| Compound | System | Functional | Solute-to-nearest-Co distance for the B solute [Å] | Solute-to-nearest-Si distance for the B solute [Å] | QTAIM charge of the B solute [e] | Voronoi cell volume of the B solute [Å3] |
|---|---|---|---|---|---|---|
| interstitial B at the Σ9 (221)[1-10] symmetric tilt grain boundary in fluorite CoSi2 | lowest-energy site, one solute atom per 1.27 nm² | r2SCAN | 1.86 | 2.22 | -0.53 | 10.7 |